Relaxed structures from a DFT study of interstitial H in TiO2 (P42/mnm)

They can include metastable forms and reference structures, such as a clean host or a free molecule. Learned potentials proposed many of the starting structures, and made any amorphous part.

A periodic cell (HO96Ti48, net moment 1 μB), relaxed in HSE06:
145
Lattice="0 9.1924 8.8595 9.1924 0 -8.8595 0 9.1924 -8.8595" pbc="T T T"
O 7.773 7.783 -14.761
O 8.306 5.483 -13.28
Ti 6.882 7.003 -13.293
O 5.49 8.305 -13.289
O 8.279 10.073 -13.271
Ti 6.907 11.392 -13.278
Ti 9.101 4.576 -11.825
O 7.785 7.787 -11.802
Ti 4.506 9.197 -11.779
O 6.002 10.609 -11.809
O 7.792 12.384 -11.812
Ti 9.186 13.756 -11.803
Ti 6.916 6.867 -10.354
O 8.301 5.485 -10.339
O 5.487 8.297 -10.334
O 3.723 10.101 -10.339
O 8.302 10.082 -10.331
Ti 6.867 11.549 -10.348
O 5.507 12.907 -10.348
O 8.293 14.682 -10.338
H 2.107 9.643 -8.951
O 7.775 3.199 -8.856
O 6.003 5.997 -8.855
O 7.787 7.788 -8.857
O 3.131 7.855 -8.858
Ti 4.742 9.216 -8.856
Ti 9.127 9.173 -8.883
O 1.499 10.402 -8.924
O 6.014 10.602 -8.861
O 7.793 12.388 -8.855
O 5.998 15.187 -8.858
O 8.302 0.9 -7.388
Ti 6.884 2.39 -7.371
O 5.487 3.708 -7.376
O 3.7 5.513 -7.39
O 8.301 5.489 -7.381
Ti 6.85 6.835 -7.39
Ti 2.333 6.953 -7.377
O 0.865 8.287 -7.379
O 5.495 8.293 -7.384
O 3.728 10.092 -7.375
O 8.301 10.087 -7.378
Ti 6.972 11.533 -7.358
O 5.491 12.896 -7.379
O 8.295 14.682 -7.381
Ti 6.85 15.996 -7.361
Ti 2.315 11.524 -7.321
O 5.999 1.404 -5.905
O 3.193 3.204 -5.904
O 7.788 3.191 -5.908
Ti 4.609 4.58 -5.902
Ti 9.151 4.632 -5.87
O 1.402 6.001 -5.901
O 6.002 6.006 -5.914
O 3.183 7.8 -5.909
O 7.792 7.793 -5.907
Ti 0.047 9.164 -5.934
Ti 4.553 9.232 -5.913
O 6.006 10.601 -5.898
O 7.79 12.386 -5.905
Ti 4.635 13.741 -5.914
O 6.004 15.195 -5.895
O 1.368 10.558 -5.821
O 3.236 12.436 -5.812
Ti 2.286 11.503 -4.485
O 5.487 3.719 -4.436
O 3.708 5.502 -4.431
O 8.302 5.49 -4.434
Ti 2.259 6.857 -4.405
Ti 6.91 7.001 -4.437
O 0.881 8.278 -4.417
O 5.492 8.302 -4.426
O 3.705 10.084 -4.429
O 8.296 10.086 -4.426
Ti 6.893 11.401 -4.421
O 0.884 12.897 -4.426
O 5.503 12.913 -4.409
O 3.715 14.706 -4.41
Ti 2.299 16.029 -4.425
O 3.204 3.208 -2.979
Ti 4.65 4.643 -2.992
O 6.001 6.001 -2.959
O 3.184 7.794 -2.954
O 7.771 7.78 -2.951
Ti 4.62 13.816 -2.982
O 1.404 15.191 -2.955
O 1.414 5.991 -2.946
Ti 4.555 9.149 -2.939
Ti 0.033 9.217 -2.943
O 1.4 10.589 -2.929
O 5.996 10.603 -2.949
O 3.196 12.395 -2.922
O 7.789 12.384 -2.942
O 6.002 15.199 -2.937
O 3.177 16.997 -2.946
Ti 2.363 2.439 -1.553
O 0.895 3.67 -1.458
O 3.711 5.507 -1.485
Ti 6.916 6.839 -1.51
Ti 2.283 6.875 -1.46
O 0.887 8.293 -1.472
O 5.48 8.293 -1.478
O 3.705 10.083 -1.477
O 8.29 10.092 -1.477
Ti 2.344 11.48 -1.538
Ti 6.822 11.53 -1.463
O 0.89 12.901 -1.475
O 5.485 12.902 -1.466
O 3.701 14.703 -1.461
Ti 2.229 16.124 -1.464
O 0.856 17.467 -1.487
O 3.215 3.225 -0.07
Ti 0.046 4.585 0.032
Ti 4.545 4.601 -0.006
O 1.406 5.991 -0.002
O 3.187 7.784 0.007
O 7.755 7.773 -0.002
Ti 4.652 9.171 0.007
Ti 8.966 9.164 -0.009
O 1.406 10.594 0.011
O 6 10.593 0.001
O 3.192 12.391 0.006
Ti 0.056 13.783 0.016
Ti 4.511 13.829 -0.024
O 1.403 15.193 0
Ti 2.284 11.437 1.399
O 0.882 3.686 1.461
O 3.705 5.487 1.479
Ti 2.339 6.925 1.491
O 0.892 8.291 1.486
O 5.483 8.294 1.477
O 3.706 10.085 1.478
O 0.893 12.9 1.475
Ti 0.023 9.145 2.934
O 1.405 10.596 2.947
O 1.412 5.992 2.96
O 3.191 7.787 2.953
Ti 4.593 9.216 2.956
Ti 0.018 13.818 2.968
Ti 2.285 11.517 4.339
O 0.891 8.301 4.429
O 3.7 10.088 4.423
O 0.89 12.893 4.427
Ti 0.092 9.261 5.9
O 1.413 10.598 5.891

A periodic cell (HO96Ti48, charge +1), relaxed in HSE06:
145
Lattice="0 9.1924 8.8595 9.1924 0 -8.8595 0 9.1924 -8.8595" pbc="T T T"
O 7.773 7.777 -14.772
O 8.304 5.483 -13.287
Ti 6.894 7 -13.289
O 5.492 8.301 -13.295
O 8.299 10.083 -13.295
Ti 6.91 11.395 -13.289
Ti 9.094 4.581 -11.846
O 7.789 7.789 -11.813
Ti 4.529 9.236 -11.792
O 6.007 10.599 -11.818
O 7.79 12.384 -11.818
Ti 6.933 11.547 -10.36
O 8.299 5.482 -10.34
Ti 6.863 6.868 -10.34
O 5.491 8.294 -10.339
O 3.723 10.103 -10.338
O 8.308 10.086 -10.341
O 5.494 12.897 -10.344
O 8.296 14.683 -10.341
O 7.774 3.202 -8.862
Ti 9.141 4.545 -8.862
O 6.001 5.997 -8.863
O 3.134 7.848 -8.863
O 7.783 7.787 -8.863
Ti 4.745 9.244 -8.863
Ti 9.124 9.172 -8.863
H 2.116 9.676 -8.863
O 1.499 10.428 -8.863
O 6.02 10.598 -8.863
O 7.794 12.388 -8.863
O 8.291 0.897 -7.389
Ti 6.808 2.319 -7.385
O 5.475 3.704 -7.384
O 3.7 5.506 -7.394
O 8.299 5.482 -7.385
Ti 6.859 6.866 -7.384
Ti 2.286 6.962 -7.39
O 0.866 8.288 -7.382
O 5.491 8.294 -7.386
O 3.724 10.104 -7.387
O 8.308 10.086 -7.385
Ti 6.941 11.548 -7.366
O 5.494 12.897 -7.381
O 8.296 14.683 -7.384
Ti 2.344 11.632 -7.314
Ti 6.926 16.021 -7.346
O 5.996 1.406 -5.91
O 3.185 3.192 -5.91
O 7.784 3.192 -5.917
Ti 4.617 4.606 -5.899
Ti 9.093 4.582 -5.88
O 1.402 5.999 -5.905
O 6.001 6.003 -5.917
O 3.183 7.799 -5.914
O 7.788 7.788 -5.912
Ti 0.093 9.237 -5.918
Ti 4.535 9.243 -5.933
O 1.414 10.601 -5.915
O 6.007 10.598 -5.907
O 3.2 12.395 -5.894
O 7.789 12.383 -5.907
Ti 4.67 13.795 -5.891
O 6 15.189 -5.905
O 5.483 3.713 -4.439
O 3.706 5.495 -4.435
O 8.303 5.483 -4.438
Ti 2.298 6.854 -4.423
Ti 6.895 6.998 -4.436
O 0.893 8.301 -4.435
O 5.493 8.3 -4.43
O 3.698 10.087 -4.433
O 8.299 10.083 -4.429
Ti 6.913 11.398 -4.437
Ti 2.288 11.505 -4.365
O 0.89 12.889 -4.432
O 5.484 12.905 -4.427
O 3.706 14.687 -4.431
Ti 2.297 16.041 -4.443
O 3.2 3.203 -2.972
Ti 4.666 4.607 -2.975
O 1.41 5.996 -2.956
O 6.001 5.996 -2.961
O 3.191 7.787 -2.959
O 7.773 7.776 -2.954
Ti 4.564 9.143 -2.954
O 1.406 10.594 -2.956
O 5.996 10.598 -2.956
O 3.185 12.384 -2.955
Ti 0.032 13.793 -2.958
Ti 4.619 13.804 -2.964
O 1.402 15.191 -2.961
O 3.183 16.991 -2.951
Ti 0.019 9.157 -2.938
O 7.784 12.385 -2.949
O 6.001 15.195 -2.949
Ti 2.344 2.44 -1.551
O 0.899 3.671 -1.458
O 3.699 5.484 -1.48
Ti 2.273 6.845 -1.478
Ti 6.927 6.828 -1.519
O 0.886 8.294 -1.484
O 5.481 8.291 -1.482
O 3.698 10.082 -1.482
O 8.291 10.09 -1.476
Ti 2.332 11.433 -1.458
Ti 6.806 11.511 -1.482
O 0.894 12.897 -1.48
O 5.475 12.896 -1.481
O 3.7 14.697 -1.472
Ti 2.278 16.152 -1.476
O 0.865 17.48 -1.484
O 3.179 3.192 -0.003
Ti 4.61 4.654 -0.003
O 1.402 5.997 -0.003
O 5.99 5.987 -0.003
O 3.191 7.782 -0.003
O 7.755 7.77 -0.003
Ti 4.599 9.091 -0.003
Ti 8.968 9.173 -0.003
O 1.414 10.596 -0.003
O 5.998 10.597 -0.003
O 3.189 12.384 -0.003
Ti 0.086 13.781 -0.003
Ti 4.507 13.833 -0.003
O 1.406 15.191 -0.003
O 0.899 3.671 1.451
O 3.699 5.484 1.473
Ti 2.277 6.844 1.472
O 0.886 8.294 1.478
O 5.481 8.291 1.476
O 3.698 10.081 1.476
Ti 2.327 11.433 1.451
O 0.894 12.897 1.474
Ti 4.561 9.145 2.947
Ti 0.021 9.152 2.932
O 1.41 5.996 2.95
O 3.191 7.787 2.952
O 1.406 10.594 2.95
Ti 0.036 13.801 2.953
O 0.893 8.301 4.429
O 3.697 10.087 4.427
Ti 2.287 11.505 4.359
O 0.89 12.889 4.426
Ti 0.091 9.239 5.911
O 1.414 10.601 5.908
